Simulation summary

RbNdO2 (space group No. 166) was studied in r²SCAN, where its calculated density equals 5.75 g/cc and its formation energy with respect to competing phases equals -109 meV/atom.

Within r²SCAN, Nb2CP MAX phase is found to have a calculated density of 6.96 g/cc, a formation energy with respect to competing phases of 11 meV/atom, an atomisation energy per atom of 6.85 eV per atom and a total DOS at the Fermi energy of 0.33 per eV per atom. When Nb2CP (P63/mmc) is measured, the density is 7.09 g/cm³ (theoretical density from lattice parameters).

Within r²SCAN, YBe2B13 (space group C2/m) is found to have a calculated density of 3.22 g/cc, a formation energy with respect to competing phases of 145 meV/atom, an atomisation energy per atom of 5.89 eV per atom and a total DOS at the Fermi energy of 0.06 per eV per atom.

Within r²SCAN+U, RbBaBiF6 (space group Cm) is found to have a calculated density of 5.40 g/cc and a formation energy with respect to competing phases of 26 meV/atom.

Within r²SCAN, Lu4Hf2Ta4SiC8 (space group No. 10) is found to have a calculated density of 11.78 g/cc, an atomisation energy per atom of 7.43 eV per atom and a total DOS at the Fermi energy of 0.37 per eV per atom.

SrPbW2O8 (space group No. 82) was studied in r²SCAN, where its calculated density equals 7.36 g/cc, its formation energy with respect to competing phases equals 0 meV/atom and its atomisation energy per atom equals 6.09 eV per atom.

CuMgTeSe3O10 (space group No. 1) was studied in r²SCAN+U+rVV10, where its calculated density equals 4.70 g/cc and its formation energy with respect to competing phases equals 40 meV/atom.

NaBNH5 (space group Pbca) was studied in r²SCAN+rVV10, where its calculated density equals 1.24 g/cc, its formation energy with respect to competing phases equals 36 meV/atom and its atomisation energy per atom equals 3.41 eV per atom.

Within r²SCAN, CuGe (space group No. 198) is found to have a calculated density of 7.65 g/cc, a formation energy with respect to competing phases of 307 meV/atom, an atomisation energy per atom of 3.58 eV per atom and a total DOS at the Fermi energy of 0.30 per eV per atom.

MgPd3Te6 (space group No. 162) was studied in GGA-PBEsol, where its calculated density equals 7.71 g/cc, its formation energy with respect to competing phases equals 84 meV/atom and its total DOS at the Fermi energy equals 0.60 per eV per atom.

ZrPdAu2 (space group Pmmn) was studied in r²SCAN, where its calculated density equals 14.05 g/cc, its formation energy with respect to competing phases equals -17 meV/atom, its atomisation energy per atom equals 4.82 eV per atom and its total DOS at the Fermi energy equals 0.44 per eV per atom.

Within HSE, Ca3Mg21Ti4O32 (space group Cmmm) is found to have a calculated density of 3.52 g/cc and a formation energy with respect to competing phases of 83 meV/atom.

AgGaCl4 (silver tetrachlorogallate) (space group No. 14) was studied in r²SCAN+rVV10, where its calculated density equals 3.51 g/cc, its formation energy with respect to competing phases equals -37 meV/atom and its atomisation energy per atom equals 3.08 eV per atom.

Within r²SCAN+rVV10, NaSiSe2 (space group No. 10) is found to have a calculated density of 3.45 g/cc, a formation energy with respect to competing phases of 16 meV/atom and an atomisation energy per atom of 3.68 eV per atom.

Within r²SCAN, Mg5Ta4O15 (space group No. 1) is found to have a calculated density of 6.64 g/cc, a formation energy with respect to competing phases of 81 meV/atom and an atomisation energy per atom of 6.49 eV per atom.

Within GGA-PBEsol, LuCoAl (space group Pnma) is found to have a calculated density of 8.73 g/cc, a formation energy with respect to competing phases of 37 meV/atom and a total DOS at the Fermi energy of 0.63 per eV per atom.